compound & symmetry & case & method & remark & surface energy [J/m2] \\
\hline
(001)-oriented orthorhombic ordered In0.8Ga0.2Te surface & Immm, orthorhombic & 10.8 Å slab & DFT (PBEsol) & - & 0.39 \\
Ag2Al & C2/m & (100) surface, 9.9 Å film & EAM (force field) & - & 1.07 \\
(110)-oriented tetragonal Ta5W surface & P4/mmm, tetragonal & 9.2 Å slab & WC & doubtful: it includes the strain energy of another functional's geometry & 2.87 \\
(010)-oriented monoclinic InAl2P2As surface & Cm, monoclinic & 10.0 Å slab & LAK & doubtful: it includes the strain energy of another functional's geometry & 0.88 \\
(0001)-oriented rhombohedral Sc4HfAl2 surface & R-3m, rhombohedral & 21.8 Å slab & MS1 & doubtful: it includes the strain energy of another functional's geometry & 1.21 \\
(100)-oriented orthorhombic NbRuAu surface & Cmcm, orthorhombic & 9.2 Å slab & MS-B86bl & doubtful: it includes the strain energy of another functional's geometry & 2.18 \\
(10-11)-oriented rhombohedral V5Co8 surface & R-3m, rhombohedral & 7.8 Å slab & DFT (PBEsol) & doubtful: the cells may be in different spin or electronic states, so their differences needn't come from the stated change & 3.11 \\
(010)-oriented monoclinic YSeO3F surface & P21/m, monoclinic & 7.0 Å slab & r2SCAN+D3(BJ)-ATM & - & 0.53 \\
(110)-oriented orthorhombic BaPtPdAl2 surface & Cmme, orthorhombic & 6.7 Å slab & MACE-MPA-0 (machine-learned potential) & - & 0.77 \\
(110)-oriented tetragonal PuIn surface & P4/mmm, tetragonal & 13.2 Å slab & PET-OMat-S (machine-learned potential) & - & 0.87 \\
(111)-oriented L12 YbAl3 surface & - & 9.7 Å slab & PET-OMat-S (machine-learned potential) & - & 1.09 \\
(100)-oriented tetragonal Ta4Co5 surface & I4/mmm, tetragonal & 8.0 Å slab & WC & doubtful: it includes the strain energy of another functional's geometry & 3.59 \\